Computed values

Compound, Space group, Case, Method, Volume [Å³/atom]
tetragonal Ti₂Fe₄SnC, P4/mmm, "biaxial ε_∥ = -2.4%, (100) plane", PET-OMat-S (machine-learned potential), 12